Calculations on a (0001) slab of Cu2Au (space group P-3m1) (slab: large) with r2SCAN yield a F adsorption energy (r2SCAN) of -0.75 eV.
With r2SCAN, we obtain for a (100) slab of Ba2GaAl (space group Cmcm) a F adsorption energy (r2SCAN) of -2.964 eV.
Calculations on a (001) slab of Ta5C4 (space group I4/m) (slab: large) with r2SCAN yield a F adsorption energy (r2SCAN) of -1.808 eV.
With r2SCAN, we obtain for Zr3ON (space group C2/m) (slab: large) a F adsorption energy (r2SCAN) of -2.567 eV.
With r2SCAN, we obtain for a (211) slab of Zr4IrCu (space group I422) a F adsorption energy (r2SCAN) of -2.812 eV.
Calculations on a (112) slab of alpha-MoB with r2SCAN yield a F adsorption energy (r2SCAN) of -0.717 eV.
Calculations on a (100) slab of BaNb5O8 (space group P4/m) with r2SCAN yield a F adsorption energy (r2SCAN) of -2.231 eV.
With r2SCAN, we obtain for a (110) slab of Ti4WIr3 (space group Im-3m) (slab: large) a F adsorption energy (r2SCAN) of -2.463 eV.
With r2SCAN, we obtain for Ti3W2MoB4 (space group Amm2) (slab: large) a F adsorption energy (r2SCAN) of -2.568 eV.
With r2SCAN, we obtain for the (112) surface of Zr2CuSi2 (space group C2/m) (slab: large) a F adsorption energy (r2SCAN) of -2.325 eV.
Calculations on a (0001) slab of HfNiAl (space group P-62m) (slab: large) with r2SCAN yield a F adsorption energy (r2SCAN) of -2.794 eV.
Calculations on a (100) slab of CaCuSi2 (space group P21/m) with r2SCAN yield a F adsorption energy (r2SCAN) of -2.595 eV.
Calculations on Hf2Ta2Al3 (space group P6/mmm) with r2SCAN yield a F adsorption energy (r2SCAN) of -2.371 eV.
With r2SCAN, we obtain for TiWB (space group Cmcm) (remark: −1.93 eV on another face) a F adsorption energy (r2SCAN) of -2.322 eV.
Calculations on a (103) slab of TiTa2C3 (space group Immm) with r2SCAN yield a F adsorption energy (r2SCAN) of -1.462 eV.